Calculated properties

Within DFT (r2SCAN), O vacancy in the vicinity of the a-InGa3Zn2O8/a-HfO2 interface (a-InGa3Zn2O8 side, 6.3 Å from interface 2, local coordination 3 Ga + 1 Zn) (remark: one site in one model; a metastable level in HSE06; the glass itself may hold the carrier; the same calculation in HSE06 missed its lab check) is found to have a transition level above valence band of amorphous InGa3Zn2O8 (+1/0) of 0.82 eV.

W replacing Ga, plus added H, near the interface of an amorphous Al2O3 layer on amorphous InGa3Zn2O8 (distance from interface 1 into the amorphous InGa3Zn2O8: 0.6 Å) was studied in TASK (remark: one site in one model; a metastable level in HSE06; the passivant doesn't stay bonded at the defect; the same calculation in HSE06 missed its lab check), where its transition level above valence band of amorphous InGa3Zn2O8 (+3/+2) equals 1.42 eV.